DFT results

Task: estimate the r²SCAN result for Al4PAs3 (space group R3m) (at 4 GPa).
Answer: lattice constant a 3.917 angstrom, unit-cell edge length c 38.39 angstrom, crystallographic density Dx 3.552 g/cm³, average nearest-neighbor distance 2.386 angstrom, minimum first-shell distance around P 2.339 angstrom and largest P–ligand distance in the first coordination shell 2.375 angstrom

Task: estimate the LDA result for NbCrN (space group No. 129).
Answer: electronic density of states near the Fermi level (within about 0.2 eV) 0.390 states/eV per atom

Task: estimate the r²SCAN result for CsKTe (space group No. 216).
Answer: theoretical energy gap 2.27 eV

Task: estimate the r²SCAN+D3(BJ) result for RbTaSI4 (space group No. 5).
Answer: average distance from the I site to the atoms in its nearest-neighbour shell 2.780 angstrom